{"compound": "initially bare anatase TiO2(001), after adsorbing 1.6 HCl per nm²", "system": "1.28 nm² cell", "method": "r2SCAN+rVV10", "remark": "a rebuilt layer, which a real surface needn't reach; from a provisional projection; the starting surface has a lower form", "mean H-O ICOHP (added H bonded to 1 O) [eV]": -9.24, "mean H-O bond order ICOBI (added H bonded to 1 O)": 0.70}
{"compound": "7.5 HCl nm⁻² on initially bare hexagonal La₂O₃(0001)", "system": "lateral cell area of 1.20 nm²", "method": "r2SCAN+rVV10", "remark": "a rebuilt layer, which a real surface needn't reach; from a provisional projection", "mean H-O ICOHP (added H bonded to 1 O) [eV]": -9.45, "mean H-O bond order ICOBI (added H bonded to 1 O)": 0.77}